Relaxed structures from a DFT study of CH3C(CH)N adsorbed on Co/Si-terminated CoSi2(110)

They can include metastable forms and reference structures, such as a clean host or a free molecule. Learned potentials proposed many of the starting structures, and made any amorphous part.

A slab (C3Co30H4NSi60), relaxed in rev-vdW-DF2 with the first 54 atoms held:
98
Lattice="11.3475 0 0 -3.7825 10.6985 0 0 0 25" pbc="T T F"
Co 0 0 6
Si 6.935 0.446 6
Si 9.456 1.337 6
Co 5.043 1.783 6
Si 0.63 2.229 6
Si 3.152 3.12 6
Co -1.261 3.566 6
Si 5.674 4.012 6
Si 8.195 4.904 6
Co 3.783 5.349 6
Si -0.63 5.795 6
Si 1.891 6.687 6
Co -2.522 7.132 6
Si 4.413 7.578 6
Si 6.935 8.47 6
Co 2.522 8.915 6
Si -1.891 9.361 6
Si 0.63 10.253 6
Si 1.261 0.446 7.891
Co 8.195 0.892 7.891
Si 3.783 1.337 7.891
Si 6.304 2.229 7.891
Co 1.891 2.675 7.891
Si 8.826 3.12 7.891
Si 0 4.012 7.891
Co 6.935 4.458 7.891
Si 2.522 4.904 7.891
Si 5.043 5.795 7.891
Co 0.63 6.241 7.891
Si 7.565 6.687 7.891
Si -1.261 7.578 7.891
Co 5.674 8.024 7.891
Si 1.261 8.47 7.891
Si 3.782 9.361 7.891
Co -0.63 9.807 7.891
Si 6.304 10.253 7.891
Co 0 0 9.783
Si 6.935 0.446 9.783
Si 9.456 1.337 9.783
Co 5.043 1.783 9.783
Si 0.63 2.229 9.783
Si 3.152 3.12 9.783
Co -1.261 3.566 9.783
Si 5.674 4.012 9.783
Si 8.195 4.904 9.783
Co 3.783 5.349 9.783
Si -0.63 5.795 9.783
Si 1.891 6.687 9.783
Co -2.522 7.132 9.783
Si 4.413 7.578 9.783
Si 6.935 8.47 9.783
Co 2.522 8.915 9.783
Si -1.891 9.361 9.783
Si 0.63 10.253 9.783
Co 1.883 2.661 11.601
Co 0.629 6.249 11.623
Co -0.62 9.799 11.635
Si 1.262 0.431 11.692
Co 8.149 0.913 11.742
Si 3.779 1.336 11.693
Si 6.252 2.237 11.716
Si 8.844 3.151 11.707
Si 0.023 4.024 11.656
Co 6.94 4.484 11.652
Si 2.521 4.895 11.682
Si 5.04 5.81 11.692
Si 7.577 6.693 11.707
Si -1.262 7.571 11.688
Co 5.678 8.03 11.654
Si 1.27 8.474 11.689
Si 3.787 9.352 11.671
Si 6.302 10.258 11.687
Si 9.581 1.376 13.444
Si 3.081 3.103 13.546
Co -1.126 3.579 13.525
Si 5.62 3.986 13.472
Co 3.756 5.331 13.54
Si 1.884 6.7 13.526
Si 4.378 7.561 13.529
Si 6.968 8.456 13.517
Co 2.528 8.937 13.534
Si -1.845 9.352 13.543
Si 6.885 0.464 13.616
Co 4.943 1.815 13.64
Si 0.72 2.207 13.565
Si 8.271 4.853 13.568
Si -0.571 5.817 13.583
Co -2.489 7.125 13.56
Si 0.609 10.245 13.565
Co -3.755 10.678 13.563
N 7.025 3.953 14.614
C 6.364 1.685 15.055
C 7.186 2.833 15.339
H 6.208 1.026 15.924
H 8.991 3.547 16.284
C 8.173 2.834 16.468
H 8.589 1.835 16.652
H 7.649 3.164 17.383

A slab (C3Co30H4NSi60), relaxed in rev-vdW-DF2 with the first 54 atoms held:
98
Lattice="11.3475 0 0 -3.7825 10.6985 0 0 0 25" pbc="T T F"
Co 0 0 6
Si 6.935 0.446 6
Si 9.456 1.337 6
Co 5.043 1.783 6
Si 0.63 2.229 6
Si 3.152 3.12 6
Co -1.261 3.566 6
Si 5.674 4.012 6
Si 8.195 4.904 6
Co 3.783 5.349 6
Si -0.63 5.795 6
Si 1.891 6.687 6
Co -2.522 7.132 6
Si 4.413 7.578 6
Si 6.935 8.47 6
Co 2.522 8.915 6
Si -1.891 9.361 6
Si 0.63 10.253 6
Si 1.261 0.446 7.891
Co 8.195 0.892 7.891
Si 3.783 1.337 7.891
Si 6.304 2.229 7.891
Co 1.891 2.675 7.891
Si 8.826 3.12 7.891
Si 0 4.012 7.891
Co 6.935 4.458 7.891
Si 2.522 4.904 7.891
Si 5.043 5.795 7.891
Co 0.63 6.241 7.891
Si 7.565 6.687 7.891
Si -1.261 7.578 7.891
Co 5.674 8.024 7.891
Si 1.261 8.47 7.891
Si 3.782 9.361 7.891
Co -0.63 9.807 7.891
Si 6.304 10.253 7.891
Co 0 0 9.783
Si 6.935 0.446 9.783
Si 9.456 1.337 9.783
Co 5.043 1.783 9.783
Si 0.63 2.229 9.783
Si 3.152 3.12 9.783
Co -1.261 3.566 9.783
Si 5.674 4.012 9.783
Si 8.195 4.904 9.783
Co 3.783 5.349 9.783
Si -0.63 5.795 9.783
Si 1.891 6.687 9.783
Co -2.522 7.132 9.783
Si 4.413 7.578 9.783
Si 6.935 8.47 9.783
Co 2.522 8.915 9.783
Si -1.891 9.361 9.783
Si 0.63 10.253 9.783
Co 1.918 2.675 11.649
Co 0.626 6.234 11.604
Co -0.63 9.806 11.622
Si 1.262 0.459 11.69
Co 8.191 0.885 11.682
Si 3.807 1.327 11.692
Si 6.314 2.231 11.652
Si 8.84 3.106 11.713
Si 0.031 4.009 11.655
Co 6.91 4.46 11.734
Si 2.539 4.906 11.697
Si 5.026 5.823 11.664
Si 7.58 6.716 11.69
Si -1.258 7.583 11.69
Co 5.688 8.035 11.65
Si 1.257 8.461 11.675
Si 3.782 9.346 11.693
Si 6.313 10.271 11.721
Si 8.336 4.993 13.412
Co 5.138 1.735 13.539
Si 3.202 3.108 13.543
Co -1.167 3.636 13.513
Si 1.864 6.628 13.527
Si 4.406 7.564 13.52
Si 6.96 8.506 13.512
Co 2.494 8.827 13.53
Si 0.641 10.25 13.523
Co 0.026 0.036 13.564
Si 6.95 0.289 13.576
Si 9.447 1.407 13.585
Si 0.693 2.255 13.585
Co 3.793 5.348 13.565
Si -0.563 5.863 13.58
Co -2.485 7.197 13.573
Si -1.835 9.43 13.55
Si 5.676 4.104 13.668
N 6.269 2.76 14.691
C 7.995 1.111 14.961
C 7.372 2.387 15.313
H 8.428 0.542 15.797
C 7.952 3.243 16.402
H 9.051 3.257 16.365
H 7.563 4.269 16.359
H 7.656 2.805 17.373

A slab (C3Co30H4NSi60), relaxed in rev-vdW-DF2 with the first 54 atoms held:
98
Lattice="11.3475 0 0 -3.7825 10.6985 0 0 0 25" pbc="T T F"
Co 0 0 6
Si 6.935 0.446 6
Si 9.456 1.337 6
Co 5.043 1.783 6
Si 0.63 2.229 6
Si 3.152 3.12 6
Co -1.261 3.566 6
Si 5.674 4.012 6
Si 8.195 4.904 6
Co 3.783 5.349 6
Si -0.63 5.795 6
Si 1.891 6.687 6
Co -2.522 7.132 6
Si 4.413 7.578 6
Si 6.935 8.47 6
Co 2.522 8.915 6
Si -1.891 9.361 6
Si 0.63 10.253 6
Si 1.261 0.446 7.891
Co 8.195 0.892 7.891
Si 3.783 1.337 7.891
Si 6.304 2.229 7.891
Co 1.891 2.675 7.891
Si 8.826 3.12 7.891
Si 0 4.012 7.891
Co 6.935 4.458 7.891
Si 2.522 4.904 7.891
Si 5.043 5.795 7.891
Co 0.63 6.241 7.891
Si 7.565 6.687 7.891
Si -1.261 7.578 7.891
Co 5.674 8.024 7.891
Si 1.261 8.47 7.891
Si 3.782 9.361 7.891
Co -0.63 9.807 7.891
Si 6.304 10.253 7.891
Co 0 0 9.783
Si 6.935 0.446 9.783
Si 9.456 1.337 9.783
Co 5.043 1.783 9.783
Si 0.63 2.229 9.783
Si 3.152 3.12 9.783
Co -1.261 3.566 9.783
Si 5.674 4.012 9.783
Si 8.195 4.904 9.783
Co 3.783 5.349 9.783
Si -0.63 5.795 9.783
Si 1.891 6.687 9.783
Co -2.522 7.132 9.783
Si 4.413 7.578 9.783
Si 6.935 8.47 9.783
Co 2.522 8.915 9.783
Si -1.891 9.361 9.783
Si 0.63 10.253 9.783
Co 8.153 0.912 11.633
Co 6.918 4.455 11.617
Si -1.245 7.547 11.649
Co 5.716 8.063 11.631
Si 1.232 0.43 11.687
Si 3.804 1.334 11.705
Si 6.25 2.23 11.745
Co 1.895 2.65 11.683
Si 8.816 3.133 11.688
Si -0.033 4.019 11.674
Si 2.55 4.916 11.684
Si 5.045 5.822 11.689
Co 0.642 6.214 11.661
Si 7.566 6.683 11.682
Si 1.282 8.438 11.659
Si 3.811 9.372 11.655
Co -0.614 9.805 11.74
Si 6.313 10.316 11.739
Si 0.537 2.347 13.451
Si 3.149 3.22 13.483
Si 5.713 4.026 13.537
Si 8.137 4.913 13.539
Si -0.683 5.806 13.508
Si 1.945 6.709 13.495
Co 8.807 7.146 13.524
Si 4.497 7.6 13.545
Co 2.604 8.896 13.487
Si -1.904 9.309 13.516
Si 6.929 0.463 13.577
Si 9.351 1.345 13.553
Co 10.039 3.591 13.571
Co 3.813 5.375 13.581
Si 6.935 8.511 13.564
Si 0.743 10.162 13.583
Co -0.025 0.157 13.687
Co 4.929 1.84 13.671
N -2.158 10.571 14.721
C 3.955 0.464 15.031
C 2.547 0.599 15.338
H 4.638 0.633 15.876
H 1.057 1.77 16.378
C 2.117 1.5 16.467
H 2.731 2.409 16.531
H 2.243 0.942 17.413

A slab (C3Co30H4NSi60), relaxed in rev-vdW-DF2 with the first 54 atoms held:
98
Lattice="11.3475 0 0 -3.7825 10.6985 0 0 0 25" pbc="T T F"
Co 0 0 6
Si 6.935 0.446 6
Si 9.456 1.337 6
Co 5.043 1.783 6
Si 0.63 2.229 6
Si 3.152 3.12 6
Co -1.261 3.566 6
Si 5.674 4.012 6
Si 8.195 4.904 6
Co 3.783 5.349 6
Si -0.63 5.795 6
Si 1.891 6.687 6
Co -2.522 7.132 6
Si 4.413 7.578 6
Si 6.935 8.47 6
Co 2.522 8.915 6
Si -1.891 9.361 6
Si 0.63 10.253 6
Si 1.261 0.446 7.891
Co 8.195 0.892 7.891
Si 3.783 1.337 7.891
Si 6.304 2.229 7.891
Co 1.891 2.675 7.891
Si 8.826 3.12 7.891
Si 0 4.012 7.891
Co 6.935 4.458 7.891
Si 2.522 4.904 7.891
Si 5.043 5.795 7.891
Co 0.63 6.241 7.891
Si 7.565 6.687 7.891
Si -1.261 7.578 7.891
Co 5.674 8.024 7.891
Si 1.261 8.47 7.891
Si 3.782 9.361 7.891
Co -0.63 9.807 7.891
Si 6.304 10.253 7.891
Co 0 0 9.783
Si 6.935 0.446 9.783
Si 9.456 1.337 9.783
Co 5.043 1.783 9.783
Si 0.63 2.229 9.783
Si 3.152 3.12 9.783
Co -1.261 3.566 9.783
Si 5.674 4.012 9.783
Si 8.195 4.904 9.783
Co 3.783 5.349 9.783
Si -0.63 5.795 9.783
Si 1.891 6.687 9.783
Co -2.522 7.132 9.783
Si 4.413 7.578 9.783
Si 6.935 8.47 9.783
Co 2.522 8.915 9.783
Si -1.891 9.361 9.783
Si 0.63 10.253 9.783
Co 1.88 2.664 11.603
Co 6.942 4.457 11.603
Co 0.623 6.219 11.631
Co 5.696 7.999 11.637
Si 1.259 8.42 11.63
Si 3.819 9.329 11.633
Si 1.242 0.458 11.697
Co 8.144 0.896 11.738
Si 3.807 1.388 11.732
Si 6.253 2.255 11.736
Si 8.829 3.145 11.695
Si -0.014 3.991 11.704
Si 2.534 4.902 11.686
Si 5.031 5.776 11.687
Si 7.597 6.673 11.704
Si -1.26 7.578 11.683
Si 6.296 10.246 11.675
Co -0.588 9.846 11.766
Co 2.533 8.888 13.449
Si 9.523 1.382 13.464
Si 2.978 3.17 13.534
Si 5.773 4.146 13.547
Si -0.605 5.819 13.519
Si 1.923 6.677 13.52
Si 4.393 7.542 13.512
Si 6.921 8.463 13.527
Si -1.982 9.32 13.467
Co 11.32 -0.001 13.553
Si 6.921 0.387 13.598
Si 0.666 2.253 13.588
Co -1.259 3.59 13.572
Si 8.143 4.873 13.58
Co 3.796 5.306 13.585
Co -2.51 7.111 13.575
Si 0.714 10.23 13.573
Co 4.974 2.016 13.709
N 4.144 0.586 14.925
C 6.414 1.424 15.066
C 5.112 1.235 15.637
H 7.105 2.097 15.581
H 3.688 2.179 16.936
C 4.73 1.832 16.961
H 5.395 2.659 17.24
H 4.806 1.052 17.737
